TiSb3P (Pm), +3% uniaxial strain along [010] by DFT-LDA → electronic density of states near the Fermi level (within about 0.2 eV) 0.729 states/eV per atom, strain energy 5.490 meV atom⁻¹, σ (uniaxial, tension positive) 1.806 GPa